Computed values

crystal & system & method & remark & E$_{B}$(Ru 3d5/2) (E$_{F}$ = 0, calibrated to one experimental line) [eV] & Ru 3d5/2 BE shift from the substrate signal [eV] \\
\hline
pristine ruthenium (0001) substrate & surface Ru atom (bonded to 9 Ru, and to Mo of the adsorbate; level with the adsorbate-free surface's top heavy atom; one of 2 alike) beside intact adsorbed Mo(C6H6)2, coverage 0.99 per nm² & PBEsol ΔSCF on r2SCAN+rVV10 geometries & its lab check passed, but had no case like this; partly dissociated, with a bond stretched by over 18%; at best metastable, as a reacted form is lower & 279.70 & -0.30 \\